Computed values

Calculations on LiNb2O5 (Pnma) (on the lattice of LiV2O5) with optB88-vdW (remark: doubtful: a missing or small moment may come from starting with too little spin, or none) yield a near-Fermi-level density of states (DOS, window half-width ≈ 0.4 eV) of 0.302 states/eV per atom. With PBEsol, we obtain for TiNb3Cu6Al2 (P-3m1) (on the lattice of TiNb3Ru6Al2) a near-Fermi-level density of states (DOS, window half-width ≈ 0.4 eV) of 0.750 states/eV per atom. Calculations on MgAl2 (Fmmm) with PBEsol yield a near-Fermi-level density of states (DOS, window half-width ≈ 0.4 eV) of 0.401 states/eV per atom. Calculations on Ru4Pt2NiAl7 (P4mm) (+1.2% [110] uniaxial strain) with LDA yield a near-Fermi-level density of states (DOS, window half-width ≈ 0.4 eV) of 0.449 states/eV per atom.